Calculated properties

| compound | symmetry | functional | result | expt. |
|---|---|---|---|---|
| orthorhombic perovskite scandium aluminate | - | r²SCAN | mass density 4.29 g/cc; ΔE vs. competing phases 15 meV/atom; cohesive energy of the solid 6.80 eV per atom | density 4.28 g/cm³ (perovskite) |
| CoNi2 | Cmcm, No. 63 | r²SCAN | mass density 9.23 g/cc; ΔE vs. competing phases 13 meV/atom; cohesive energy of the solid 4.68 eV per atom; density of states at the Fermi level 0.84 per eV per atom | - |
| LiIrIn2 | Fm-3m, No. 225 | r²SCAN+rVV10 | mass density 10.60 g/cc; ΔE vs. competing phases -25 meV/atom; cohesive energy of the solid 4.02 eV per atom; density of states at the Fermi level 0.35 per eV per atom | - |
| Ba7Ir2O13 | P-1, No. 2 | r²SCAN | mass density 6.62 g/cc; cohesive energy of the solid 5.25 eV per atom | - |
| W2ReAl2 | Cmmm, No. 65 | r²SCAN | mass density 13.46 g/cc; ΔE vs. competing phases 79 meV/atom; cohesive energy of the solid 6.29 eV per atom; density of states at the Fermi level 0.46 per eV per atom | - |
| Ni27Au14Ge10 | P-3, No. 147 | r²SCAN | mass density 12.63 g/cc; ΔE vs. competing phases 50 meV/atom; cohesive energy of the solid 4.29 eV per atom; density of states at the Fermi level 0.47 per eV per atom | - |
| KRuIr3As4 | Pma2, No. 28 | r²SCAN | mass density 7.63 g/cc; ΔE vs. competing phases 66 meV/atom; cohesive energy of the solid 4.88 eV per atom; density of states at the Fermi level 0.13 per eV per atom | - |
| ZnGaGeN3 | Cc, No. 9 | r²SCAN+rVV10 | mass density 6.12 g/cc; ΔE vs. competing phases 10 meV/atom; cohesive energy of the solid 4.35 eV per atom | - |
| bismuth (Bi) | Fmmm, No. 69 | optB86b-vdW | mass density 10.66 g/cc; density of states at the Fermi level 0.53 per eV per atom | Bi (phase not stated): density 9.8 g/cm³ (solid phase) |
| Zn4GeSiO8 | F-43m, No. 216 | r²SCAN | mass density 5.83 g/cc; ΔE vs. competing phases 76 meV/atom; cohesive energy of the solid 4.59 eV per atom | - |
| CaZn15S16 | P3m1, No. 156 | r²SCANh | mass density 3.94 g/cc | - |
| Th2GeC | R-3m, No. 166 | r²SCAN+rVV10 | mass density 9.81 g/cc; ΔE vs. competing phases 105 meV/atom; cohesive energy of the solid 6.68 eV per atom; density of states at the Fermi level 0.37 per eV per atom | - |
| Ag15Cd4O20 | P4/m, No. 83 | r²SCAN | mass density 7.91 g/cc; ΔE vs. competing phases 100 meV/atom; cohesive energy of the solid 2.95 eV per atom; density of states at the Fermi level 0.38 per eV per atom | - |
| TiGe6NbMoF24 | P-1, No. 2 | r²SCAN+U+rVV10 | mass density 3.93 g/cc; ΔE vs. competing phases 20 meV/atom | - |
| PbZn5BeIn8Se20 | I-4, No. 82 | r²SCAN+rVV10 | mass density 5.50 g/cc; ΔE vs. competing phases 44 meV/atom; cohesive energy of the solid 3.27 eV per atom | - |
| Ti3(CN2)N3 | Pmmm, No. 47 | r²SCAN | mass density 3.61 g/cc; cohesive energy of the solid 6.25 eV per atom; density of states at the Fermi level 0.112 per eV per atom | - |